compound  system  method  remark  Δφ (3×10¹³ holes/cm²) [mV]  Δφ (1×10¹³ holes/cm²) [mV]  Δφ (0.3×10¹³ holes/cm²) [mV]  potential step at zero carrier density [mV]  electrostatic potential difference across the stack at an electron concentration of 0.3×10¹³ cm⁻² [mV]  electrostatic potential difference across the stack at an electron concentration of 1×10¹³ cm⁻² [mV]
3-layer stack of InSe in AbbA CaaC AbbA stacking  site letters run upward, anions uppercase, doped between two symmetric gate electrodes, Fermi statistics at 300 K, nuclei fixed, step = V<sub>above</sub> − V<sub>below</sub> with each vacuum potential extrapolated to mid-height between the outermost atoms  r2SCAN+rVV10  this method missed its lab check  0.0  0.0  0.0  0.0  0.0  0.0
MoSe<sub>2</sub> multilayer with 3 layers ordered AbA, CaC, AbA from bottom to top  site letters run upward, anions uppercase, doped between two symmetric gate electrodes, Fermi statistics at 300 K, nuclei fixed, step = V<sub>above</sub> − V<sub>below</sub> with each vacuum potential extrapolated to mid-height between the outermost atoms  rev-vdW-DF2 with spin-orbit coupling  the same calculation in r2SCAN+rVV10 missed its lab check  0.0  0.0  0.0  0.0  0.0  0.0